Calculated properties

With PBEsol on HSE06 geometries, we obtain for substitutional fluorine on the oxygen site next to substitutional silicon on the zirconium site (F_O–Si_Zr) in monoclinic ZrO₂ in P2₁/c (charge 0, spin 1/2, on the O site with 4 Zr at a mean 2.21 Å, about C1 symmetry, nucleus: O with 1 Si at 1.68 Å and 2 Zr at 2.15 Å, 1.68 Å from the atom with the most spin) (remark: this charge is never the stable one) an isotropic hyperfine parameter a for ¹⁷O of -25.2 MHz, an anisotropic ¹⁷O hyperfine coupling constant b (A∥ = a + 2b) of -7.48 MHz, a ¹⁷O NQCC of 2.08 MHz and a ∫(ρ↑ − ρ↓) dV over the atom's Voronoi cell of 0.046 electrons.

With r²SCAN on HSE06 geometries, we obtain for substitutional silicon on the hafnium site next to an interstitial copper atom (Si_Hf–Cuᵢ) in baddeleyite-type HfO₂ (charge 0, spin 1/2, about C1 symmetry, nucleus: O with 1 Cu at 2.02 Å and 3 Hf at 2.13 to 2.22 Å, 2.02 Å from the atom with the most spin) (remark: in a test radical the isotropic part was over 25% off the all-electron value) an isotropic hyperfine parameter a for ¹⁷O of -39.8 MHz and an anisotropic ¹⁷O hyperfine coupling constant b (A∥ = a + 2b) of -8.80 MHz.

Calculations on substitutional manganese on the titanium site (Mn_Ti) in anatase (TiO₂) (charge -1, spin 2, about D2d symmetry, nucleus: O with 1 Mn at 1.90 Å and 2 Ti at 1.95 Å, 1.9 Å from the atom with the most spin, mean of 2 alike) with r²SCAN on HSE06 geometries (remark: in a test radical the isotropic part was over 25% off the all-electron value) yield an isotropic hyperfine parameter a for ¹⁷O of -1.52 MHz and an anisotropic ¹⁷O hyperfine coupling constant b (A∥ = a + 2b) of 2.13 MHz.

With DD-PBE0 on HSE06 geometries, we obtain for substitutional chromium on the aluminum site (Cr_Al) in α-Al₂O₃ in R3̄c (charge +2, spin 1/2, about C1 symmetry, nucleus: O with 1 Cr at 1.68 Å and 3 Al at 1.99 to 2.23 Å, 1.68 Å from the atom with the most spin) an isotropic hyperfine parameter a for ¹⁷O of 11.7 MHz, an anisotropic ¹⁷O hyperfine coupling constant b (A∥ = a + 2b) of 8.92 MHz and a ∫(ρ↑ − ρ↓) dV over the atom's Voronoi cell of -0.117 electrons.